Computed values

Q: What does PBEsol ΔSCF on r2SCAN+rVV10 geometries give for a surface Ir atom (bonded to 9 Ir, and to Cl and W of the adsorbate; 0.1 Å above the adsorbate-free surface's top heavy atom; one of 2 alike) beside intact adsorbed WCl5 on bare Ir(111) (coverage 0.98 per nm²) (remark: its lab check passed, but had no case like this)?
A: The Ir 4f7/2 binding energy (referenced to the Fermi level, calibrated to one measured line) is 60.63 eV and the Ir 4f7/2 binding energy shift relative to the substrate peak is -0.17 eV.